First-principles data

compound	symmetry	system	method	remark	result	observed
1T-TiSe2	P-3m1	In substituting for Ti, 1 in 9	PBE+D3(BJ)	-	DOS near EF (about ±0.4 eV) 0.350 states/eV per atom	-
hafnium tantalum niobium carbide (HfTa2NbC4)	#10	neutral C-site vacancy (next to 1 Hf, 2 Nb and 3 Ta), 32-atom cell, from the pure elements	PET-OMAD-S (machine-learned potential)	-	E_form 0.59 eV	-
GeSi	#1	-	HSE06@PBE	-	computed widest gap in the density of states around EF 1.191 eV; computed E_LUMO − E_HOMO 1.191 eV	Si0.5Ge0.5 (alloy, amorphous): optical gap = 1.45 eV (film, hydrogenated a-Si,Ge:H, about 50 at.% Ge, glow discharge, Tauc plot)
Ag	R-3m	(0001) surface, 21.3 Å film	DFT (PBEsol)	doubtful	work function φ 4.66 eV	Ag (fcc, Fm-3m): work function = 4.31 eV (thermal work function)
SrAl2Si2	P-3m1	(11-20) surface, 8.4 Å film	DFT (PBEsol)	-	CBM depth below vacuum 3.29 eV	-
palladium phosphide (Pd3P)	-	(010) film, about 7 Å thick	DFT (PBEsol)	-	DOS near EF (about ±0.2 eV) 0.368 states/eV per atom	-
cesium scandium chloride (CsScCl3)	#194	neutral Sc-site vacancy, 30-atom cell	PW91	doubtful: the average over energy may be far from the value at the Fermi level itself, and can even change the other way	DOS near EF (about ±0.4 eV) 0.172 states/eV per atom	-
ClI3K4	#221	Te replacing Cl, 1 in 4	DFT (PBE)	-	a-axis lattice constant 7.070 Å; average distance from the dopant site to its 6 nearest neighbors 3.772 Å; relative variation of the volume per atom 1.546 %	-
zirconium tantalum sulfide (ZrTaS4)	#10	sheet, 1 layer	DFT (PBE)	-	DOS near EF (about ±0.2 eV) 0.358 states/eV per atom	-
NaTh3	Pm-3m	(111) surface, 5.7 Å film	PET-OMat-S (machine-learned potential)	-	surface formation energy 0.74 J/m²	-
intermetallic MoRu(11-20) surface	#187	4.1 Å film	optB88-vdW	-	work function φ 4.08 eV	-
Te	-	(100) film, about 11 Å thick, with S for the outermost Te	DFT (PBEsol)	-	DOS near EF (about ±0.2 eV) 0.587 states/eV per atom	-
cesium chromium sulfide (Cs2CrS2)	#72	-	PET-OMat-S (machine-learned potential)	-	K0 18 GPa	-
antipolar orthorhombic O2Zr	-	-	LAK	doubtful: it includes the strain energy of another functional's geometry	formation energy per atom -3.80 eV atom⁻¹	O2Zr (phase not stated): formation enthalpy = -1100.8 kJ/mol (298 K)
cobalt hafnium silicide (Co2HfSi2)	#139	under -1.5% of biaxial strain in the (001) plane (on the ordered crystal's own axes)	DFT (PBE)	-	a-axis lattice constant 3.680 Å; c 9.697 Å	-
S2Se2SnZr	#10	sheet, 1 layer	DFT (PBEsol)	doubtful	work function φ 6.16 eV	-